near-interface Sn_In plus H in an a-HfO2/a-In2O3 stack (depth in a-In2O3 = 0.3 Å, relative to interface 1) was studied in r²SCAN (remark: one site in one model; its depth differs with its charge; not checked against measurements), where its E_bind (> 0 if bound) relative to interstitial H 4.9 Å into amorphous In2O3, EF at VBM (a-In2O3) equals -0.55 eV, its binding energy (positive if bound) relative to interstitial H 4.9 Å into the amorphous In2O3, Fermi level at mid-gap of amorphous In2O3 equals -0.55 eV and its H binding energy relative to interstitial H 4.9 Å into a-In2O3, positive if bound, EF at the CBM of a-In2O3 equals -0.55 eV.